Simulation summary

Within PBEsol, substitutional Ge on the Si site (next to 2 Co, 2 Ni and 6 Si) in tetragonal CoNiSi4 (P4/nmm) (1 out of 32) is found to have a lattice constant a of 3.781 Å, a lattice constant c of 10.68 Å, a mean distance from the doped site to its 10 nearest neighbours of 2.557 Å and a change in volume per atom of 0.525 %. Substitutional Ti on the Sc site in trigonal ScInAlN3 (P-3m1) (1 out of 8) was studied in r²SCAN, where its lattice constant a equals 3.115 Å, its lattice constant c equals 15.27 Å, its mean distance from the doped site to its 6 nearest neighbours equals 2.175 Å and its change in volume per atom equals -0.625 %.